[HISS + one-dimensional multiphonon theory with HSE06 coupling] diamond cubic Si in Fd3̄m, substitutional S next to interstitial Ni, net spin 1 μB at charge +1 and 0 μB at charge 0, in a metastable form at charge +1 (remark: it has rearranged away from the named sites; from an extrapolated curve; depends on where the coupling is taken; such values missed their lab check badly, and real capture can be far faster): direct multiphonon capture cross-section at 300 K (hole capture at charge 0) = 1.4e-22 cm²
[HSE06] ordered In₀.₇₅Al₀.₂₅As in P4̄3m, La on the Al site, an ordered alloy: distance from the La atom to its nearest neighbour, As (charge 0) = 2.86 Å, displacement of the La atom from the lattice site (charge 0) = 0.08 Å
[LAK] O-vacancy defect in a sandwich of W(110), amorphous Al₂O₃ and W(110), 1.3 Å from the electrode's outer plane at interface 2, at a site bonded to 1 Al + 3 W, 8.8×10¹³ per cm² (remark: one site in one model; not checked against measurements): formation energy at the electrode's Fermi level (against O2 molecules) = 4.38 eV, scavenging energy to move this site's O into the electrode (negative if favourable) (between the electrode's inner atoms) = 5.12 eV, energy to move this site's O to the nearer interface (negative if favourable) = 0.20 eV
[HSE06 on r2SCAN geometries] amorphous multicomponent oxide with In, Ga and Zn cations in a mole ratio of 2:1:1, Ga atom (bonded to 4 O; 3.77 Å from the defect) at an O vacancy holding one H (charge -1; as H on metal; the missing O was bonded to 2 In and 1 Ga; nearest metals In at 1.9 Å, Ga at 2.1 Å, In at 2.3 Å, Zn at 2.7 Å and Zn at 3.2 Å) (remark: such values missed their lab check; a learned potential made the glass; it may ionize in a larger cell; metals trap two of the electrons, and in HSE06 such forms are almost never as stable as charge +1): quadrupole coupling C_Q of ⁷¹Ga = -5.4 MHz
[RPBE ΔSCF on r2SCAN+rVV10 geometries] clean NiSi(010) (Pnma setting, b the shortest axis), I atom (bonded to Si and Ni of the surface; one of 2 alike) of reacted SiI4 (split into I2Si (on Ni and Si) and 2 × I (on Ni and Si)), coverage 0.89 per nm² (remark: its lab check passed, but had no case like this; the thin slab distorts; the surface is metastable, as it has a lower form; other products may be lower): core-level I 3d5/2 binding energy (from the Fermi level, calibrated to one measured line) = 619.54 eV
[PBEsol] polar orthorhombic (Pca21) Hf0.5Zr0.5O2 with Ce on 6.25% of the cation sites, stress-free, one quasi-random Hf15Zr15Ce2O64 cell, uniform polarization reversal through the tetragonal structure (remark: the same calculation in r2SCAN+rVV10 missed its lab check; real films switch at far lower fields): intrinsic coercive field from the path's steepest slope (forward) = 11.7 MV/cm, intrinsic coercive field from the path's steepest slope (backward) = 11.4 MV/cm
[transition-state theory on optB88-vdW//r2SCAN+rVV10] a-HfO₂ slab with 6.7 surface OH per nm², tricarbonyl(trimethylenemethane)ruthenium adsorbed on a full inhibitor layer of 3-hexyne (bound by hexyne + H* → C6H11*; 2.5 per nm²), less one molecule per cell,, 1.19 nm² cell, gas at 10 Pa (remark: not checked against measurements; one patch of a glass that a learned potential made; with estimated vibrations): log10 of the equilibrium fractional coverage by the intact molecule, ignoring reactions (250 °C) = -4.8
[ωB97M-V/SMD//B3LYP-D4] the aqueous cleavage of the Al-O bond of Al(OH)2(H2O)-OSi(OH)3 (a cluster model of a silicate of Al) by HO2⁻ (keeping its O-O bond), 3 further explicit waters, etchant at 1 mol/L, a path on which the metal first binds the new group (remark: this method missed its lab check; the metal has fewer neighbors than in many solids, so may react far more easily than its film; the metal may hold too few waters; ωB97M-V's barriers on metals are below measured ones; forms with a further bridge, which can be much lower, were left out): Gibbs energy barrier at 25 °C (largest rise from the reactants or any minimum reached first) = 70.6 kJ/mol, log10 of the Eyring rate per bond in s⁻¹ (25 °C, 1 mol/L of etchant) = 0.4